Calculated properties

At the HSE06 hybrid DFT level, GaB3N4 (space group Pm) shows a calculated lowest direct band-gap energy E_dir of 4.061 eV.
According to MACE-MPA-0 (machine-learned potential), InZnIrZr (space group F-43m, #216) has a VRH shear modulus G of 41.78 GPa, a modulus of elasticity (Hill average) of 114.8 GPa, a stiffness matrix element C11 of 169.7 GPa, a stiffness matrix element C12 of 143.8 GPa, a stiffness matrix element C44 of 86.52 GPa and a Poisson's ratio ν_H in the Hill approximation of 0.374.
At the r2SCAN meta-GGA level, AgNa2F3 (space group Immm, #71) (remark: without LO-TO splitting) shows an ω_max(Γ) of 304 cm^-1.
At the HISS level, CuAl2-type In2Ag (P = 2 GPa) (remark: without LO-TO splitting) shows an ω_max(Γ) of 195 cm^-1.
At the Stillinger-Weber (force field) level, CdZn2Se3 (space group Cmc21, #36) shows a volume of 24.3 A^3/atom.
At the DFT (PBEsol) level, ReFePd (space group P3m1) (remark: not the ground state; doubtful; without LO-TO splitting) shows an ω_max(Γ) of 308 cm^-1.
According to HSE06 hybrid DFT, PtPdBr6 (space group R-3, #148) (remark: doubtful: a missing or small moment may come from starting with too little spin, or none; without LO-TO splitting) has an ω_max(Γ) of 205 cm^-1.
According to WC, CuTiZr2 (space group P42/mmc, #131) (remark: doubtful: it includes the strain energy of another functional's geometry) has an E_f of 0.03 eV/atom.
According to HSE06 hybrid DFT, CuLi2As (space group P63/mmc, #194) has a DOS near E_F (about ±0.2 eV) of 0.048 states/eV per atom.
At the r2SCAN meta-GGA level, MoAs2 (space group C2/m, #12) (P = 5 GPa) shows a DOS near E_F (about ±0.2 eV) of 0.301 states/eV per atom, a VRH shear modulus G of 104.1 GPa, a modulus of elasticity (Hill average) of 260.3 GPa, a Poisson's ratio ν_H in the Hill approximation of 0.251, a polycrystalline longitudinal elastic wave velocity v_l of 6.150 km/s and a transverse elastic wave velocity in the polycrystal of 3.547 km/s.
At the SCAN+rVV10 level, AlGa4P4As (space group I-4m2, #119) shows a hole eff. mass (directional harmonic avg.) of 0.247 m_e.
At the DFT (PBEsol) level, ordered PbSe0.2Te0.8 (space group C2/m, #12) (under biaxial strain of +3% in the (010) plane, other dimensions fixed) shows an energy difference ΔE with respect to the unstrained lattice of 18.23 meV/atom and a direction-averaged in-plane stress σ_ip (positive for tension) of 2.805 GPa.